With DFT (r2SCAN), we obtain for TiMnO$_{4}$ (No. 14) (biaxial ε$_{∥}$ = -2%, (001) plane) a mean electron mass of 0.63 electron masses.
Calculations on As$_{2}$SO$_{2}$ (No. 5) ((001)-plane biaxial strain: +4.5%, cell clamped out of plane) with rev-vdW-DF2 yield a mean electron mass of 0.90 electron masses.
With DFT (r2SCAN), we obtain for AgCuAl$_{2}$S$_{4}$ (No. 121) (biaxial ε$_{∥}$ = +0.5%, (001) plane) a mean electron mass of 0.25 electron masses.
With rVV10, we obtain for C6H12N2PdS4 (P-1) (-2% biaxial strain in the (100) plane) (remark: doubtful) a mean electron mass of 6.96 electron masses.
With DFT (r2SCAN), we obtain for SrPdAs$_{2}$O$_{6}$ (No. 160) a mean electron mass of 1.04 electron masses.
Calculations on CuBiTe$_{3}$ (No. 36) with vdW-DF3-opt2 (remark: doubtful: the gap is so narrow that the bands may be inverted) yield a mean electron mass of 0.30 electron masses.
With SCAN, we obtain for NaLiMgZrSe$_{4}$ (No. 10) (uniaxial strain ∥ [100]: -1.5%, transverse dimensions constant) a mean electron mass of 0.48 electron masses.
With hybrid DFT (HSE06), we obtain for RbYIn2Br6 (R3) (on the lattice of RbYIn2Cl6) a mean electron mass of 1.80 electron masses.
Calculations on LiScSeTe (R3m) with hybrid DFT (HSE06) yield a mean electron mass of 1.58 electron masses.
Calculations on 3R-AgInO$_{2}$ (biaxial ε$_{∥}$ = -3%, (11-20) plane) with DFT (r2SCAN) yield a mean electron mass of 0.35 electron masses.
Calculations on Mg$_{2}$Cd$_{4}$Se$_{5}$S (No. 1) with DFT-PBEsol yield a mean electron mass of 0.11 electron masses.
With hybrid DFT (HSE06), we obtain for RbGaTe$_{2}$ (No. 40) a mean electron mass of 0.71 electron masses.
Calculations on RbKHgTe (No. 216) with DFT (LDA) yield a mean electron mass of 0.34 electron masses.
With hybrid DFT (HSE06), we obtain for Sc2LiAgS4 (Ima2) (on the lattice of Sc2LiAgSe4) a mean electron mass of 0.73 electron masses.
Calculations on C28H22O2S4 (P21/c) (at 0.5 GPa) with HLE17 yield a mean electron mass of 3.55 electron masses.
Calculations on CsRbNaAs (No. 186) with DFT (r2SCAN) yield a mean electron mass of 0.16 electron masses.
With DFT (r2SCAN), we obtain for SrB$_{2}$PtO$_{6}$ (No. 148) a mean electron mass of 2.36 electron masses.
Calculations on BaPb$_{2}$Te$_{3}$ (No. 164) (biaxial ε$_{∥}$ = +1%, (0001) plane) with GLLB-SC yield a mean electron mass of 0.22 electron masses.
Calculations on Pb7S5Se2 (C2/m) (+3% biaxial strain in the (001) plane, other dimensions held) with DFT-PBEsol (remark: doubtful: the gap is so narrow that the bands may be inverted) yield a mean electron mass of 0.14 electron masses.
Calculations on WMo3S6Se2 (Imm2) (at 2 GPa) with r2SCAN+rVV10 yield a mean electron mass of 0.63 electron masses.
Calculations on SnGe2O6 (P-31m) with TASK yield a mean electron mass of 0.26 electron masses.
With DFT (r2SCAN), we obtain for Li$_{4}$SrAs$_{2}$ (No. 166) a mean electron mass of 0.41 electron masses.
With HSE06+D3, we obtain for NbOBr$_{3}$ (No. 39) a mean electron mass of 3.39 electron masses.
Calculations on MgZnAsH (No. 166) with DFT (r2SCAN) yield a mean electron mass of 0.25 electron masses.